Calculated properties

tin platinum oxide (SnPtO4) (P2/m, monoclinic), neutral Sn-on-Pt antisite, 24-atom simulation cell, with respect to the elemental phases / SOGGA (remark: doubtful: it includes the strain energy of another functional's geometry) / E_form: -3.67 eV
ordered Sr0.25Ca0.75Zn2 (P3m1, trigonal), neutral Zn vacancy (site 1 of 4), 36-atom simulation cell, with respect to the elemental phases / PBEsol / E_form: 1.58 eV
BaIrRhCu intermetallic (R3m, rhombohedral), neutral Cu vacancy, 32-atom simulation cell, with respect to the elemental phases / r2SCAN (remark: doubtful) / E_form: 1.00 eV
Sn3Ge4Si5 (Cm, monoclinic), neutral Si vacancy (next to 1 Ge and 3 Sn), 24-atom simulation cell, with respect to the elemental phases / PBEsol / E_form: 0.87 eV
In4SbSe3 (I4/mmm), neutral In vacancy (next to 2 Sb and 4 Se), 32-atom cell, from the pure elements / PET-MAD-S 1.6 (machine-learned potential) / E_form: 0.63 eV
Hf3Se4Te2 (P3m1, trigonal), neutral Se vacancy (site 1 of 4), 36-atom simulation cell, with respect to the elemental phases / rVV10 / E_form: 3.95 eV
Ag2GaSnSe4 (I-4), neutral Ag vacancy (site 2 of 2), 40-atom cell, from the pure elements / optB88-vdW (remark: doubtful: it includes the strain energy of another functional's geometry) / E_form: -0.82 eV
Nb4V2CN5 (P3m1, trigonal), neutral interstitial O, 48-atom simulation cell, with respect to the elemental phases / r2SCAN+D3(BJ)-ATM / E_form: 3.65 eV
rubidium magnesium gold telluride (RbMgAuTe2) (C2/m, monoclinic), neutral Rb-on-Au antisite, 30-atom simulation cell, with respect to the elemental phases / LDA (remark: doubtful: it includes the strain energy of another functional's geometry) / E_form: -2.34 eV
Mg3CdZn2O6 (C222), neutral Mg vacancy (site 1 of 2), 48-atom cell, from the pure elements / r2SCAN / E_form: 8.89 eV
ordered In0.25Ga0.75P0.75Sb0.25 (Pmm2, orthorhombic), neutral Ga self-interstitial, 32-atom simulation cell, with respect to the elemental phases / PET-OMAD-S (machine-learned potential) / E_form: 2.13 eV
PuAl3 (Pm-3m), neutral Pu vacancy, 32-atom cell, Pu-rich / PET-OMat-S (machine-learned potential) (remark: not the ground state) / E_form: 2.47 eV
In4Al2PAs5 (P3m1, trigonal), neutral Al-on-As antisite (site 5 of 5), 36-atom simulation cell, with respect to the elemental phases / PBEsol / E_form: 2.49 eV
indium gallium aluminum antimonide (InGa5AlSb7) (Cm, monoclinic), neutral Ga vacancy (site 3 of 5), 42-atom simulation cell, with respect to the elemental phases / LDA (remark: doubtful: it includes the strain energy of another functional's geometry) / E_form: 2.33 eV
ordered TaMoS3.5Te0.5 (P3m1, trigonal), neutral S vacancy (site 7 of 7), 36-atom simulation cell, with respect to the elemental phases / PET-OMat-S (machine-learned potential) (remark: doubtful: it includes the strain energy of another functional's geometry) / E_form: 3.10 eV
Ba6PtAu2Zn intermetallic (R3, rhombohedral), neutral Au vacancy (next to 6 Ba and 1 Pt), 30-atom simulation cell, with respect to the elemental phases / PET-OMat-S (machine-learned potential) / E_form: 1.32 eV
V2MoCr intermetallic (Fm-3m, cubic), neutral vanadium vacancy, 32-atom simulation cell, with respect to the elemental phases / MACE-MPA-0 (machine-learned potential) / E_form: 3.45 eV
arsenic monosulfide (AsS) (P212121, orthorhombic), neutral S self-interstitial, As-rich environment, 32 atoms per supercell / HSE06+D3(BJ) (remark: doubtful: it includes the strain energy of another functional's geometry) / E_form: -0.25 eV
OsCd2C6N6 (P-31m, trigonal), neutral Cd vacancy, 30-atom simulation cell, with respect to the elemental phases / r2SCAN / E_form: 5.71 eV
strontium gallium oxide (Sr3GaO) (Pm-3m, cubic), neutral interstitial N, 40-atom simulation cell, with respect to the elemental phases / HSE06 (remark: doubtful: it includes the strain energy of another functional's geometry) / E_form: -0.03 eV
magnesium hafnium nitride (MgHf4N5) (I4/m, tetragonal), neutral interstitial H, 30-atom simulation cell, with respect to the elemental phases / HSE06 (remark: doubtful: it includes the strain energy of another functional's geometry) / E_form: 1.62 eV
cesium thallium titanium chloride (Cs2TlTiCl6) (R-3, rhombohedral), neutral Cl vacancy, 30-atom simulation cell, with respect to the elemental phases / r2SCAN (remark: doubtful) / E_form: 3.13 eV
Pt3Au intermetallic (R-3m, rhombohedral), neutral interstitial C, Pt-rich environment, 36 atoms per supercell / r2SCAN / E_form: 1.70 eV
TaAu4 intermetallic (C2/m, monoclinic), neutral interstitial H, Au-rich environment, 30 atoms per supercell / PET-OMAD-S (machine-learned potential) / E_form: 0.88 eV